Simulation summary

single-layer HfS2/NiSi2(111) was studied in r2SCAN+rVV10 with HSE06 band edges (remark: this method failed a lab check: a barrier's change between two contacts, against spectra), where its electron barrier height equals 0.337 eV and its hole barrier height equals 1.717 eV.

Within r2SCAN with HSE06 band edges, NbRh3 deposited on c-BN(110) (remark: this method failed its lab check) is found to have an electron barrier height of 3.07 eV and a hole barrier height of 2.71 eV.

PdBi2 deposited on AlGaAs2(001) was studied in r2SCAN with HSE06 band edges (remark: this method failed its lab check), where its electron barrier height equals 1.04 eV and its hole barrier height equals 0.70 eV.

a film of TiAl3(101) [I4/mmm] on K2Te(111) [Fm-3m] was studied in r2SCAN+rVV10 with HSE06 band edges (remark: this method failed a lab check: a barrier's change between two metals on one substrate), where its electron barrier height equals 0.78 eV and its hole barrier height equals 2.01 eV.

Cu(111) on YOF(0001) (rhombohedral oxyfluoride structure) was studied in r2SCAN+rVV10 with HSE06 band edges, where its electron barrier height equals 3.31 eV.

Within r2SCAN+rVV10 with HSE06 band edges, a film of ScPd3(100) [Pm-3m] on NaTmS2(10-14) [R-3m] (remark: this method failed a lab check: a barrier's change between two metals on one substrate; 4f levels left out) is found to have an electron barrier height of 0.84 eV and a hole barrier height of 2.33 eV.

Hf5Sn3 deposited on Si(111) was studied in r2SCAN with HSE06 band edges (remark: this method failed its lab check), where its electron barrier height equals 0.43 eV and its hole barrier height equals 0.69 eV.

a film of Cs(110) [Im-3m] on Sc2Se3(111) [Fddd] was studied in r2SCAN+rVV10 with HSE06 band edges (remark: this method failed a lab check: a barrier's change between two metals on one substrate), where its electron barrier height equals 0.15 eV and its hole barrier height equals 1.10 eV.

Within r2SCAN+rVV10 with HSE06 band edges, In(101) deposited on ThO2(111) (fluorite structure) is found to have an electron barrier height of 2.14 eV.

a film of NdMg2(100) [Fd-3m] on PbZrO3(001) [Pbam] was studied in r2SCAN+rVV10 with HSE06 band edges (remark: this method failed a lab check: a barrier's change between two metals on one substrate; 4f levels left out), where its electron barrier height equals 0.00 eV and its hole barrier height equals 3.54 eV.

Au(111) on Ga2O3(11−20) (corundum structure) was studied in r2SCAN+rVV10 with HSE06 band edges, where its electron barrier height equals 1.07 eV. Measurements on Au on Ga2O3 (β) find a Schottky barrier for electrons of 1.71 eV (single crystal, (010) face, 300 K, inhomogeneous barrier, methods disagree, internal photoemission).

Within r2SCAN with HSE06 band edges, IrGe deposited on 3C-SiC(100) (remark: this method failed its lab check) is found to have an electron barrier height of 0.79 eV and a hole barrier height of 1.43 eV.